DFT results

crystal & system & functional & remark & Eb of the pristine domain wall (same wall area) [eV] \\
\hline
Si in place of Hf at the 180° domain wall on (100) in polar orthorhombic (Pca21) HfO2 & with the tetragonal pattern reversed and the polar layers in register, charge 0, defect at (0, 0, 0) of the non-polar parent's cell, one defect per 51 Å² of wall, wall moving with oxygen crossing the cation plane & HSE06 on r2SCAN+rVV10 geometries & not checked against measurements & 0.097 \\
substitutional chromium at the Hf site in the 180° polarization domain wall lying on (010) in Pca2_1 Hf0.5Zr0.5O2 & tetragonal distortion in antiphase across a Pbca-like boundary, polar layers not offset, cation planes alternating along the c axis, net charge -1, defect at nonpolar parent coordinates (0, 0, 0), 53 Å² of boundary per defect, boundary motion with O traversing the cation plane & r2SCAN on r2SCAN+rVV10 geometries & not checked against measurements & 0.774 \\
La in place of Hf at the 180° domain wall on (010) in polar orthorhombic (Pca21) HfO2 & with the tetragonal pattern kept and the polar layers in register, at +1% biaxial strain across the polar axis, charge -1, defect at (0, 0, 0) of the non-polar parent's cell, one defect per 53 Å² of wall, wall moving with oxygen staying in its cation tetrahedron & r2SCAN+rVV10 & not checked against measurements & 0.315 \\